Calculated properties

[r2SCAN+rVV10] Gd-for-Hf substitution at a (011)-plane 90° domain wall with head-to-tail polarization in the Pca2_1 phase of HfO2, twin wall (a,b,c) → (a,c,b), defect of charge -1 at fractional coordinates (0.5, 0.5, 0) of the nonpolar parent phase, one per 74 Å² of wall, no oxygen leaves its cation tetrahedron as the wall moves (remark: not checked against measurements): activation energy for motion of an equal area of pristine domain wall = 0.069 eV